DFT-LDA gives In$_{2}$Al$_{5}$P$_{3}$Sb$_{4}$ [R3m] an arithmetic mean of the Voigt and Reuss shear moduli of 31.59 GPa, a polycrystalline Young's modulus (Hill) of 80.93 GPa, a c$_{11}$ of 107.2 GPa, a c$_{12}$ of 41.33 GPa and a c$_{13}$ of 33.52 GPa.

DFT (PBEsol) gives the neutral point defect Vac$_{Eu}$ in Eu$_{3}$B$_{2}$O$_{6}$ [R-3c] (44-atom supercell, elemental reference states) an E$_{f}$ of 0.82 eV.

HSE06 hybrid DFT predicts that Rb2LiTiCl6 [P-3m1] (remark: doubtful: the cells may differ in a second way, such as a distortion that only some of them made, so their differences needn't come from the stated change) has a shortest interatomic distance of 2.424 Å.

r2SCAN+D3(BJ) predicts that an isolated sheet of ScBi$_{2}$SbTe$_{6}$ [Pm] (thickness 1 layer) (remark: doubtful) has an average electron effective mass of 0.28 m_e.

HSE06 hybrid DFT gives IrCoGa$_{2}$(110) surface [P4/mmm] (8.3 Å thick) a density of states within about 0.2 eV of the Fermi energy of 0.207 states/eV per atom, a spin polarization near E$_{F}$ of 18.32 % and a largest single-site spin moment (m$_{max}$) of 1.861 μB.

r2SCAN+D3(BJ) gives In$_{2}$Te$_{4}$S [C2/m] a cell volume per atom of 32.4 Å³/atom.

DFT (PBEsol) gives a neutral Zr interstitial in Hf3ZrN2 [P-3m1] (36-atom cell, from the pure elements) an E$_{f}$ of 6.14 eV.

HSEsol gives Pt$_{2}$Ni(001) surface [I4/mmm] (22.0 Å thick) a density of states within about 0.2 eV of the Fermi energy of 0.384 states/eV per atom, a spin polarization near E$_{F}$ of -25.53 % and a largest single-site spin moment (m$_{max}$) of 1.339 μB.